Relaxed structures from a DFT study of Co substituting for Si at the Σ5 (310)[001] symmetric tilt grain boundary in fluorite NiSi2

They can include metastable forms and reference structures, such as a clean host or a free molecule. Learned potentials proposed many of the starting structures, and made any amorphous part.

A periodic cell (CoNi56Si111, net moment 0.4 μB), relaxed in r2SCAN with the first 26 atoms held:
168
Lattice="5.3861 8.5162 0 -5.3861 8.5162 0 0 0 24.5604" pbc="T T T"
Ni -2.555 5.174 0.981
Ni 2.831 5.174 0.981
Si -3.897 9 1.099
Si 1.489 9.001 1.099
Si -1.43 9.138 1.162
Si 3.956 9.138 1.162
Ni 0.074 2.162 1.95
Ni 0.074 10.678 1.95
Ni -0.148 6.167 22.592
Ni -0.148 14.683 22.592
Si -3.992 10.443 22.722
Si 1.394 10.443 22.722
Si -1.388 10.543 22.737
Si 3.998 10.544 22.737
Si -1.474 4.523 23.595
Si -1.474 13.039 23.595
Si 1.407 4.787 23.678
Ni -2.56 8.873 23.684
Ni 2.826 8.874 23.684
Si 1.407 13.303 23.678
Ni -4.142 7.049 24.383
Si -1.248 7.027 24.362
Ni 1.244 7.049 24.383
Si 4.138 7.027 24.362
Si 0.133 2.947 24.469
Si 0.133 11.463 24.469
Si -3.95 6.649 2.032
Si 1.436 6.649 2.033
Si -1.297 6.664 2.142
Si 4.088 6.666 2.142
Si -1.289 3.996 2.635
Si 1.468 4.002 2.639
Si -1.288 12.512 2.633
Si 1.47 12.517 2.642
Ni -2.606 8.317 3.025
Ni 2.78 8.318 3.022
Ni 0.085 5.726 3.658
Si -3.97 10.024 3.694
Si -1.245 10.027 3.719
Si 1.416 10.025 3.694
Si 4.141 10.026 3.722
Ni 0.087 14.241 3.653
Ni -2.608 11.735 4.504
Ni 2.779 11.734 4.507
Si -3.98 7.423 4.591
Si -1.24 7.444 4.633
Si 1.407 7.425 4.589
Si 4.148 7.445 4.63
Si -1.27 4.889 5.335
Si 1.441 4.888 5.33
Si -1.268 13.407 5.333
Si 1.437 13.402 5.332
Ni 0.103 0.63 5.443
Ni 0.103 9.15 5.435
Si -1.268 2.334 6.217
Si 1.463 2.332 6.216
Si -1.268 10.85 6.213
Si 1.461 10.851 6.221
Ni -2.624 6.573 6.277
Ni 2.768 6.578 6.27
Ni 0.094 4.036 7.01
Ni 0.086 12.551 7.005
Si -3.957 8.279 7.127
Si -1.259 8.284 7.112
Si 1.433 8.287 7.117
Si 4.127 8.28 7.127
Si -1.258 5.699 7.925
Si 1.42 5.711 7.928
Ni -2.576 9.969 7.928
Ni 2.81 9.974 7.933
Si -1.256 14.222 7.934
Si 1.405 14.227 7.945
Si -1.239 3.176 8.733
Si 1.459 3.173 8.706
Si -1.239 11.696 8.741
Si 1.451 11.698 8.709
Ni 0.054 7.413 8.772
Ni 0.046 15.918 8.791
Ni -2.603 4.832 9.568
Ni 2.796 4.837 9.57
Si -3.96 9.094 9.594
Si 1.428 9.11 9.599
Si 4.095 9.116 9.803
Si -1.279 9.163 9.796
Ni 0.162 2.359 10.321
Ni 0.16 10.902 10.329
Si 1.417 6.502 10.447
Si -1.379 6.604 10.43
Si -4.013 6.499 10.504
Si 4.087 6.519 10.557
Si 1.532 3.984 11.316
Si -1.419 3.733 11.398
Ni -2.767 8.193 11.359
Ni 2.586 8.158 11.386
Si -1.258 12.457 11.448
Si 1.408 12.61 11.35
Si -4.111 9.993 12.081
Ni -1.203 10.026 12.119
Si 1.307 10.038 12.06
Ni 4.176 9.964 12.107
Co 0.06 14.236 12.136
Si -0.1 5.562 12.165
Ni 2.557 11.854 13.245
Si -3.963 7.743 13.313
Si 3.967 7.934 13.286
Si -1.476 8.037 13.346
Ni -2.753 11.904 13.251
Si 1.45 7.896 13.414
Ni -0.06 6.348 14.209
Si -1.434 10.374 14.311
Si 3.963 10.367 14.295
Si -4.065 10.402 14.393
Si 1.309 10.354 14.405
Ni -0.076 14.879 14.373
Si -1.466 4.506 14.898
Si 1.314 4.522 14.892
Si -1.425 13.04 14.899
Si 1.268 13.036 14.871
Ni -2.803 8.695 15.251
Ni 2.622 8.7 15.277
Ni -0.075 2.791 15.915
Si -1.417 7.007 15.937
Ni -0.076 11.283 15.927
Si -4.134 7.025 16.044
Si 1.259 6.998 15.973
Si 3.968 7.024 16.023
Ni -2.771 5.295 16.764
Ni 2.614 5.293 16.779
Si -1.414 9.592 16.836
Si 3.987 9.606 16.845
Si -4.141 9.583 16.882
Si 1.254 9.584 16.892
Si -1.427 3.635 17.583
Si 1.276 3.628 17.591
Si -1.421 12.147 17.592
Si 1.274 12.143 17.592
Ni -0.098 7.883 17.689
Ni -0.098 16.429 17.757
Si -1.45 6.185 18.479
Si 1.273 6.189 18.48
Ni -2.754 10.458 18.524
Ni 2.632 10.464 18.531
Si -1.456 14.709 18.488
Si 1.282 14.71 18.479
Ni -0.079 4.483 19.269
Ni -0.076 13.012 19.269
Si -4.114 8.77 19.403
Si -1.416 8.759 19.382
Si 1.263 8.758 19.372
Si 3.961 8.773 19.413
Si -1.402 2.817 20.19
Si 1.274 2.825 20.182
Ni -2.795 7.073 20.197
Ni 2.578 7.076 20.2
Si -1.4 11.337 20.183
Si 1.272 11.348 20.184
Si 1.246 5.349 20.99
Si -1.436 5.357 20.964
Ni -0.038 9.642 21.044
Si -1.439 13.875 20.965
Si 1.249 13.866 20.992
Ni -0.037 1.131 21.066
Ni -2.771 12.214 21.831
Ni 2.614 12.215 21.835
Si -1.415 7.944 21.874
Si 3.967 7.943 21.875
Si -4.075 7.906 22.079
Si 1.308 7.907 22.083

A periodic cell (CoNi56Si111, net moment 1.4 μB), relaxed in r2SCAN with the first 26 atoms held:
168
Lattice="5.3861 8.5162 0 -5.3861 8.5162 0 0 0 24.5604" pbc="T T T"
Ni -2.555 5.174 0.981
Ni 2.831 5.174 0.981
Si -3.897 9 1.099
Si 1.489 9.001 1.099
Si -1.43 9.138 1.162
Si 3.956 9.138 1.162
Ni 0.074 2.162 1.95
Ni 0.074 10.678 1.95
Ni -0.148 6.167 22.592
Ni -0.148 14.683 22.592
Si -3.992 10.443 22.722
Si 1.394 10.443 22.722
Si -1.388 10.543 22.737
Si 3.998 10.544 22.737
Si -1.474 4.523 23.595
Si -1.474 13.039 23.595
Si 1.407 4.787 23.678
Ni -2.56 8.873 23.684
Ni 2.826 8.874 23.684
Si 1.407 13.303 23.678
Ni -4.142 7.049 24.383
Si -1.248 7.027 24.362
Ni 1.244 7.049 24.383
Si 4.138 7.027 24.362
Si 0.133 2.947 24.469
Si 0.133 11.463 24.469
Si -3.942 6.651 2.032
Si 1.443 6.651 2.031
Si -1.289 6.659 2.141
Si 4.099 6.658 2.14
Si -1.282 3.991 2.636
Si 1.478 3.994 2.643
Si -1.283 12.508 2.632
Si 1.479 12.509 2.644
Ni -2.592 8.31 3.028
Ni 2.792 8.312 3.023
Ni 0.099 5.719 3.653
Si -3.96 10.016 3.689
Si -1.227 10.013 3.725
Si 1.427 10.018 3.69
Si 4.157 10.014 3.726
Ni 0.102 14.234 3.653
Ni -2.592 11.72 4.506
Ni 2.795 11.718 4.514
Si -3.958 7.411 4.595
Si -1.221 7.435 4.634
Si 1.427 7.412 4.59
Si 4.166 7.437 4.626
Si -1.25 4.875 5.331
Si 1.457 4.875 5.322
Si -1.247 13.389 5.327
Si 1.459 13.394 5.326
Ni 0.125 0.616 5.441
Ni 0.128 9.133 5.445
Si -1.245 2.314 6.221
Si -3.901 10.828 6.219
Si -1.249 10.832 6.211
Si 1.491 10.825 6.228
Ni -2.595 6.559 6.281
Ni 2.793 6.556 6.263
Ni 0.113 4.019 6.997
Ni 0.114 12.534 7
Si -3.932 8.268 7.13
Si -1.229 8.266 7.126
Si 1.465 8.264 7.124
Si 4.16 8.254 7.121
Si -1.225 5.678 7.927
Si 1.438 5.693 7.918
Ni -2.553 9.95 7.936
Ni 2.853 9.935 7.95
Si -1.227 14.204 7.916
Si 1.441 14.199 7.933
Si -1.19 3.14 8.737
Si 1.483 3.164 8.692
Si -1.221 11.681 8.717
Si 1.486 11.659 8.689
Ni 0.092 7.39 8.784
Ni 0.084 15.899 8.793
Ni -2.559 4.786 9.565
Ni 2.814 4.836 9.559
Si -3.918 9.072 9.636
Si 1.468 9.088 9.623
Si -1.265 9.111 9.796
Si 4.148 9.129 9.858
Ni 0.226 2.34 10.328
Ni 0.179 10.869 10.302
Si -3.937 6.476 10.461
Si 1.437 6.511 10.481
Si -1.335 6.561 10.451
Si 4.037 6.595 10.469
Si 1.531 4.002 11.31
Si 1.519 12.499 11.314
Si -1.347 3.688 11.432
Ni -2.741 8.115 11.4
Si -1.35 12.277 11.392
Ni 2.622 8.19 11.451
Ni -1.246 10.015 12.082
Si 1.221 10.009 12.098
Si -3.842 10.09 12.072
Si -0.067 5.548 12.199
Ni 4.359 9.953 12.219
Si -0.056 14.103 12.2
Ni -2.744 11.916 13.241
Ni 2.569 11.839 13.262
Si -1.465 8.031 13.367
Si 3.936 8.037 13.434
Si 1.416 7.906 13.458
Si -4.004 8.009 13.461
Co 0.958 1.695 14.215
Ni -0.064 6.331 14.234
Ni -0.059 14.85 14.245
Si -1.5 10.387 14.313
Si 1.295 10.371 14.426
Si 3.982 10.413 14.382
Si 1.28 4.396 14.882
Si -1.495 4.539 14.933
Si -1.471 13.028 14.92
Si 1.292 13.039 14.92
Ni -2.728 8.686 15.272
Ni 2.601 8.719 15.306
Ni -0.084 11.305 15.931
Ni -0.164 2.897 16.029
Si -4.131 7.039 15.987
Si -1.414 7.004 15.966
Si 1.249 6.989 15.985
Si 3.972 7.016 15.956
Si -4.179 9.655 16.717
Ni -2.801 5.325 16.807
Ni 2.616 5.308 16.779
Si -1.417 9.608 16.845
Si 1.233 9.592 16.91
Si 3.959 9.649 16.876
Si 1.258 3.656 17.613
Si -1.439 12.157 17.584
Si 1.26 12.156 17.603
Si -1.468 3.669 17.661
Ni -0.101 7.887 17.715
Ni -0.11 16.447 17.684
Si -1.466 6.202 18.494
Si 1.276 6.192 18.48
Si 3.931 6.214 18.476
Ni -2.777 10.478 18.504
Si 1.25 14.744 18.479
Ni 2.595 10.476 18.57
Ni -0.086 4.517 19.314
Si -4.13 8.787 19.334
Ni -0.095 13.022 19.272
Si -1.441 8.776 19.375
Si 1.252 8.76 19.391
Si 3.958 8.777 19.386
Si -1.407 2.829 20.196
Si 1.265 2.834 20.175
Ni -2.82 7.095 20.2
Ni 2.584 7.083 20.202
Si -1.414 11.339 20.175
Si 1.245 11.357 20.201
Ni -0.039 1.13 21.045
Si -1.456 5.379 20.977
Si 1.254 5.358 21.003
Si -1.447 13.881 20.967
Si 1.243 13.876 20.986
Ni -0.058 9.643 21.051
Ni -2.772 12.213 21.832
Ni 2.605 12.222 21.839
Si -1.427 7.942 21.872
Si 3.971 7.947 21.871
Si -4.083 7.916 22.078
Si 1.303 7.909 22.076

A periodic cell (CoNi56Si111, net moment 1.4 μB), relaxed in r2SCAN with the first 26 atoms held:
168
Lattice="5.3861 8.5162 0 -5.3861 8.5162 0 0 0 24.5604" pbc="T T T"
Ni -2.555 5.174 0.981
Ni 2.831 5.174 0.981
Si -3.897 9 1.099
Si 1.489 9.001 1.099
Si -1.43 9.138 1.162
Si 3.956 9.138 1.162
Ni 0.074 2.162 1.95
Ni 0.074 10.678 1.95
Ni -0.148 6.167 22.592
Ni -0.148 14.683 22.592
Si -3.992 10.443 22.722
Si 1.394 10.443 22.722
Si -1.388 10.543 22.737
Si 3.998 10.544 22.737
Si -1.474 4.523 23.595
Si -1.474 13.039 23.595
Si 1.407 4.787 23.678
Ni -2.56 8.873 23.684
Ni 2.826 8.874 23.684
Si 1.407 13.303 23.678
Ni -4.142 7.049 24.383
Si -1.248 7.027 24.362
Ni 1.244 7.049 24.383
Si 4.138 7.027 24.362
Si 0.133 2.947 24.469
Si 0.133 11.463 24.469
Si -3.951 6.645 2.03
Si 1.435 6.643 2.03
Si -1.298 6.659 2.142
Si 4.092 6.657 2.14
Si -1.288 3.983 2.626
Si 1.472 3.989 2.645
Si -1.293 12.503 2.638
Si 1.475 12.509 2.639
Ni -2.609 8.31 3.024
Ni 2.782 8.311 3.015
Ni 0.085 5.703 3.648
Si -3.973 10.015 3.702
Si -1.245 10.012 3.724
Si 1.412 10.005 3.694
Si 4.152 10.008 3.719
Ni 0.09 14.23 3.653
Ni -2.609 11.716 4.517
Ni 2.791 11.708 4.489
Si -3.975 7.408 4.593
Si -1.241 7.418 4.626
Si 1.404 7.405 4.571
Si 4.151 7.436 4.619
Si -1.264 4.861 5.33
Si 1.431 4.864 5.333
Si -1.26 13.383 5.324
Si 1.457 13.376 5.31
Ni 0.106 0.614 5.443
Ni 0.096 9.109 5.437
Si -1.278 2.305 6.219
Ni 2.763 6.562 6.237
Si -1.269 10.813 6.22
Si 1.474 10.803 6.196
Ni -2.612 6.544 6.266
Si -3.92 10.827 6.252
Ni 0.077 4.006 7.011
Ni 0.129 12.499 6.966
Si -1.254 8.241 7.132
Si 1.416 8.238 7.129
Si -3.945 8.255 7.116
Si 4.123 8.252 7.112
Si -1.218 14.176 7.841
Si -1.258 5.67 7.939
Si 1.408 5.685 7.901
Ni 2.784 9.929 7.931
Si 1.431 14.174 7.918
Ni -2.569 9.93 7.952
Si -1.246 3.136 8.735
Si -1.2 11.645 8.703
Si 1.451 11.664 8.716
Ni 0.065 15.861 8.745
Si 1.438 3.15 8.777
Ni 0.05 7.357 8.808
Ni 2.865 4.815 9.421
Ni -2.589 4.817 9.59
Si -3.974 9.028 9.598
Si 1.403 9.051 9.615
Si -1.287 9.119 9.818
Si 4.053 9.052 9.79
Ni 0.092 2.194 10.297
Si 4.01 6.549 10.407
Ni 0.159 10.864 10.351
Si 1.441 6.325 10.472
Si -3.985 6.5 10.477
Si -1.359 6.575 10.534
Co 1.357 4.031 11.196
Si 1.491 12.522 11.336
Si -1.312 3.714 11.377
Ni 2.559 8.075 11.389
Ni -2.8 8.172 11.42
Si -1.642 12.278 11.375
Si -3.738 10.296 11.948
Si 1.414 10.047 12.037
Ni 3.888 10.027 12.039
Ni -1.317 10.055 12.1
Si -0.018 5.505 12.223
Si -0.163 14.034 12.178
Ni 2.595 11.905 13.292
Si 1.398 7.907 13.414
Si -4.016 7.999 13.405
Si 3.896 8.044 13.362
Si -1.5 8.064 13.392
Ni -2.796 11.935 13.416
Ni -0.091 6.381 14.249
Ni -0.073 14.882 14.213
Si -4.15 10.346 14.341
Si -1.434 10.398 14.335
Si 3.974 10.373 14.277
Si 1.28 10.382 14.388
Si -1.463 4.546 14.915
Si 1.281 4.564 14.945
Si 1.298 13.064 14.901
Si -1.451 13.061 14.96
Ni -2.794 8.738 15.298
Ni 2.603 8.73 15.28
Ni -0.09 2.825 15.915
Si 3.972 7.03 15.95
Ni -0.063 11.33 15.942
Si -4.139 7.024 15.971
Si -1.431 7.039 15.971
Si 1.245 7.031 15.993
Ni -2.777 5.322 16.782
Ni 2.615 5.338 16.804
Si 3.975 9.636 16.845
Si -4.148 9.631 16.886
Si -1.411 9.634 16.854
Si 1.253 9.611 16.897
Si -1.434 3.654 17.591
Si 1.273 3.654 17.589
Si -1.43 12.176 17.596
Si 1.284 12.166 17.607
Ni -0.102 7.917 17.711
Ni -0.101 16.431 17.695
Si -1.458 6.213 18.483
Si 1.274 6.222 18.491
Si 3.933 6.221 18.496
Ni -2.76 10.492 18.539
Ni 2.633 10.482 18.545
Si 1.272 14.734 18.476
Ni -0.082 4.509 19.265
Ni -0.08 13.028 19.272
Si -4.12 8.779 19.371
Si -1.427 8.782 19.391
Si 1.266 8.777 19.383
Si 3.965 8.775 19.389
Si -1.397 2.833 20.193
Si 1.266 2.845 20.188
Ni -2.805 7.093 20.201
Ni 2.582 7.095 20.212
Si -1.401 11.352 20.192
Si 1.268 11.361 20.187
Ni -0.036 1.132 21.049
Si -1.444 5.37 20.963
Si 1.249 5.36 20.99
Si -1.444 13.886 20.967
Si 1.251 13.878 20.991
Ni -0.041 9.653 21.05
Ni -2.774 12.222 21.838
Ni 2.613 12.222 21.836
Si -1.416 7.949 21.874
Si 3.973 7.951 21.877
Si -4.078 7.911 22.083
Si 1.307 7.913 22.085

A periodic cell (CoNi56Si111, net moment 1.8 μB), relaxed in r2SCAN with the first 26 atoms held:
168
Lattice="5.3861 8.5162 0 -5.3861 8.5162 0 0 0 24.5604" pbc="T T T"
Ni -2.555 5.174 0.981
Ni 2.831 5.174 0.981
Si -3.897 9 1.099
Si 1.489 9.001 1.099
Si -1.43 9.138 1.162
Si 3.956 9.138 1.162
Ni 0.074 2.162 1.95
Ni 0.074 10.678 1.95
Ni -0.148 6.167 22.592
Ni -0.148 14.683 22.592
Si -3.992 10.443 22.722
Si 1.394 10.443 22.722
Si -1.388 10.543 22.737
Si 3.998 10.544 22.737
Si -1.474 4.523 23.595
Si -1.474 13.039 23.595
Si 1.407 4.787 23.678
Ni -2.56 8.873 23.684
Ni 2.826 8.874 23.684
Si 1.407 13.303 23.678
Ni -4.142 7.049 24.383
Si -1.248 7.027 24.362
Ni 1.244 7.049 24.383
Si 4.138 7.027 24.362
Si 0.133 2.947 24.469
Si 0.133 11.463 24.469
Si -3.944 6.651 2.031
Si 1.446 6.654 2.032
Si -1.288 6.661 2.14
Si 4.094 6.663 2.142
Si -1.281 3.999 2.628
Si 1.477 3.998 2.643
Si -1.281 12.512 2.635
Si 1.475 12.517 2.635
Ni -2.596 8.315 3.021
Ni 2.79 8.317 3.028
Ni 0.104 5.724 3.652
Si -3.957 10.026 3.686
Si -1.235 10.021 3.724
Si 1.426 10.025 3.688
Si 4.153 10.023 3.721
Ni 0.097 14.24 3.654
Ni -2.593 11.729 4.514
Ni 2.79 11.738 4.494
Si -3.96 7.419 4.589
Si -1.221 7.444 4.624
Si 1.423 7.42 4.593
Si 4.164 7.443 4.631
Si -1.248 4.884 5.323
Si 1.458 4.889 5.329
Si -1.254 13.403 5.332
Si 1.455 13.404 5.325
Ni 0.127 0.629 5.434
Ni 0.118 9.144 5.44
Si -1.246 2.337 6.192
Si -3.902 10.839 6.226
Si -1.247 10.846 6.222
Si 1.476 10.852 6.201
Ni -2.589 6.566 6.263
Ni 2.789 6.572 6.281
Ni 0.11 4.032 6.998
Ni 0.106 12.555 7.004
Si -3.915 8.284 7.11
Si -1.233 8.27 7.124
Si 1.449 8.278 7.122
Si 4.156 8.282 7.115
Si -1.233 5.697 7.925
Si 1.434 5.701 7.937
Ni -2.54 9.959 7.947
Ni 2.832 9.979 7.892
Si -1.231 14.218 7.934
Si 1.443 14.222 7.919
Si -1.228 3.179 8.715
Si 1.484 3.173 8.695
Si -1.211 11.686 8.739
Si 1.478 11.688 8.689
Ni 0.077 7.393 8.798
Ni 0.107 15.93 8.761
Ni -2.581 4.834 9.571
Ni 2.812 4.826 9.579
Si -3.918 9.11 9.625
Si 1.462 9.108 9.57
Si 4.14 9.156 9.747
Si -1.253 9.127 9.845
Ni 0.173 2.386 10.304
Ni 0.197 10.874 10.319
Si 4.061 6.598 10.422
Si -3.958 6.516 10.467
Si 1.45 6.537 10.506
Si -1.349 6.587 10.478
Si 1.513 4.006 11.323
Ni 2.709 8.203 11.29
Si 1.509 12.522 11.323
Si -1.355 3.802 11.427
Ni -2.776 8.178 11.446
Si -1.349 12.198 11.442
Si 1.505 10.029 12.005
Si -4.197 10.001 12.095
Ni 4.154 10.06 12.104
Si -0.022 5.65 12.24
Ni -0.951 9.863 12.228
Si -0.1 14.087 12.181
Co 1.047 8.108 13.338
Ni -2.813 11.802 13.251
Ni 2.549 11.854 13.272
Si -3.979 7.899 13.447
Si -1.444 7.948 13.428
Si 3.709 8.036 13.354
Ni -0.112 14.873 14.216
Ni -0.193 6.183 14.344
Si 3.949 10.386 14.314
Si -4.112 10.347 14.426
Si 1.208 10.313 14.363
Si -1.453 10.364 14.353
Si 1.271 4.484 14.932
Si -1.491 13.03 14.906
Si 1.257 13.014 14.909
Si -1.532 4.439 14.971
Ni -2.785 8.699 15.306
Ni 2.596 8.744 15.292
Si 1.225 7.036 15.886
Si 3.934 7.027 15.948
Ni -0.105 11.318 15.941
Ni -0.088 2.746 15.966
Si -4.169 6.991 15.984
Si -1.462 6.979 16.005
Ni -2.834 5.281 16.814
Ni 2.601 5.312 16.77
Si -4.149 9.573 16.919
Si -1.42 9.612 16.865
Si 1.234 9.603 16.892
Si 3.955 9.585 16.866
Si -1.45 3.633 17.6
Si 1.266 3.638 17.596
Si 1.235 12.13 17.624
Si -1.448 12.162 17.604
Ni -0.109 7.898 17.693
Ni -0.114 16.392 17.714
Si -1.473 6.193 18.482
Si 1.265 6.206 18.45
Ni -2.767 10.473 18.548
Si -1.472 14.7 18.482
Si 1.246 14.7 18.503
Ni 2.617 10.469 18.55
Ni -0.091 4.5 19.268
Ni -0.107 12.999 19.299
Si -4.132 8.76 19.381
Si -1.425 8.764 19.391
Si 1.252 8.758 19.374
Si 3.954 8.763 19.391
Si -1.407 2.823 20.192
Si 1.259 2.837 20.19
Ni -2.809 7.081 20.202
Ni 2.573 7.078 20.197
Si -1.416 11.329 20.205
Si 1.258 11.346 20.198
Si -1.445 5.363 20.966
Si 1.241 5.355 20.983
Si -1.456 13.88 20.975
Si 1.241 13.867 20.994
Ni -0.045 1.125 21.051
Ni -0.043 9.635 21.055
Ni -2.784 12.219 21.844
Ni 2.611 12.22 21.837
Si -1.423 7.94 21.876
Si 3.962 7.94 21.872
Si -4.08 7.909 22.085
Si 1.306 7.907 22.081

A periodic cell (CoNi56Si111, net moment 1.7 μB), relaxed in r2SCAN with the first 26 atoms held:
168
Lattice="5.3861 8.5162 0 -5.3861 8.5162 0 0 0 24.5604" pbc="T T T"
Ni -2.555 5.174 0.981
Ni 2.831 5.174 0.981
Si -3.897 9 1.099
Si 1.489 9.001 1.099
Si -1.43 9.138 1.162
Si 3.956 9.138 1.162
Ni 0.074 2.162 1.95
Ni 0.074 10.678 1.95
Ni -0.148 6.167 22.592
Ni -0.148 14.683 22.592
Si -3.992 10.443 22.722
Si 1.394 10.443 22.722
Si -1.388 10.543 22.737
Si 3.998 10.544 22.737
Si -1.474 4.523 23.595
Si -1.474 13.039 23.595
Si 1.407 4.787 23.678
Ni -2.56 8.873 23.684
Ni 2.826 8.874 23.684
Si 1.407 13.303 23.678
Ni -4.142 7.049 24.383
Si -1.248 7.027 24.362
Ni 1.244 7.049 24.383
Si 4.138 7.027 24.362
Si 0.133 2.947 24.469
Si 0.133 11.463 24.469
Si -3.952 6.645 2.031
Si 1.435 6.645 2.032
Si -1.294 6.66 2.142
Si 4.092 6.658 2.139
Si -1.283 3.989 2.632
Si 1.47 3.998 2.648
Si -1.294 12.504 2.634
Si 1.474 12.507 2.643
Ni -2.607 8.311 3.024
Ni 2.784 8.304 3.019
Ni 0.082 14.225 3.649
Ni 0.09 5.715 3.657
Si -3.971 10.016 3.696
Si -1.245 10.022 3.711
Si 1.424 10.013 3.68
Si 4.15 10.005 3.717
Ni -2.609 11.727 4.51
Ni 2.797 11.707 4.492
Si -3.985 7.405 4.583
Si -1.239 7.428 4.627
Si 1.417 7.407 4.592
Si 4.144 7.427 4.632
Si -1.266 4.869 5.329
Si -1.263 13.392 5.338
Si 1.451 13.371 5.301
Ni 0.101 0.61 5.435
Si 1.44 4.884 5.355
Ni 0.111 9.139 5.41
Si -1.262 2.314 6.221
Si 1.453 2.318 6.214
Si -1.262 10.826 6.203
Si 1.49 10.812 6.211
Ni -2.637 6.539 6.255
Ni 2.769 6.559 6.281
Ni 0.084 4.026 7.003
Ni 0.132 12.515 6.975
Si -3.966 8.244 7.117
Si -1.277 8.265 7.064
Si 1.438 8.275 7.115
Si 4.129 8.259 7.128
Si -1.252 5.686 7.917
Ni -2.59 9.928 7.903
Ni 2.827 9.947 7.948
Si -1.222 14.181 7.899
Si 1.414 14.203 7.938
Si 1.427 5.706 8.028
Si 1.46 3.148 8.677
Si -1.225 3.17 8.74
Ni -0.002 7.444 8.696
Si -1.18 11.607 8.68
Si 1.479 11.665 8.703
Ni 0.04 15.903 8.796
Ni 2.906 4.696 9.489
Ni -2.581 4.83 9.583
Si 1.454 8.983 9.635
Si -3.965 9.095 9.598
Si -1.293 9.13 9.781
Si 4.111 9.13 9.837
Ni 0.177 2.382 10.329
Ni 0.198 10.827 10.31
Si -1.299 6.611 10.418
Si 3.842 6.561 10.441
Co 1.344 6.416 10.478
Si -3.974 6.501 10.466
Si 1.551 4.115 11.243
Si 1.493 12.506 11.317
Ni -2.786 8.165 11.395
Si -1.359 12.229 11.373
Si -1.366 3.769 11.466
Ni 2.655 8.242 11.461
Si -4.003 10.092 12.04
Ni -1.22 9.988 12.102
Si 1.294 10.018 12.081
Si -0.06 5.618 12.164
Ni 4.238 10.023 12.154
Si -0.135 14.114 12.152
Ni -2.796 11.868 13.242
Ni 2.549 11.864 13.283
Si -3.959 7.915 13.404
Si 1.435 7.861 13.381
Si -1.469 8.019 13.363
Si 3.927 8.052 13.395
Ni -0.074 6.345 14.246
Ni -0.06 14.87 14.219
Si -1.416 10.39 14.306
Si 3.95 10.405 14.334
Si -4.108 10.385 14.386
Si 1.276 10.366 14.417
Si -1.473 4.524 14.926
Si 1.299 4.525 14.88
Si -1.459 13.039 14.908
Si 1.292 13.046 14.915
Ni -2.782 8.729 15.276
Ni 2.598 8.716 15.287
Ni -0.074 2.806 15.938
Si 3.974 7.018 15.949
Ni -0.083 11.324 15.944
Si -4.134 7.017 15.981
Si -1.416 7.026 15.968
Si 1.244 7.016 15.99
Ni -2.776 5.318 16.788
Ni 2.615 5.312 16.77
Si -4.137 9.605 16.894
Si -1.411 9.621 16.853
Si 1.246 9.602 16.901
Si 3.977 9.62 16.855
Si 1.278 3.645 17.601
Si -1.427 3.654 17.599
Si -1.433 12.165 17.601
Si 1.274 12.163 17.605
Ni -0.103 7.908 17.713
Ni -0.099 16.417 17.699
Si -1.457 6.206 18.489
Si 1.277 6.207 18.474
Ni -2.759 10.476 18.543
Ni 2.631 10.482 18.54
Si -1.455 14.719 18.48
Si 1.274 14.723 18.483
Ni -0.076 4.507 19.274
Ni -0.083 13.02 19.277
Si -4.123 8.77 19.379
Si -1.423 8.773 19.395
Si 1.265 8.774 19.383
Si 3.965 8.772 19.387
Si -1.398 2.832 20.192
Si 1.268 2.84 20.189
Ni -2.806 7.087 20.205
Ni 2.583 7.086 20.198
Si -1.401 11.344 20.193
Si 1.269 11.355 20.189
Ni -0.04 1.131 21.049
Si -1.442 5.367 20.966
Si 1.25 5.359 20.992
Si -1.443 13.883 20.966
Si 1.248 13.874 20.993
Ni -0.038 9.648 21.053
Ni -2.774 12.22 21.837
Ni 2.614 12.22 21.836
Si -1.416 7.947 21.875
Si 3.97 7.946 21.873
Si -4.079 7.91 22.083
Si 1.309 7.909 22.081
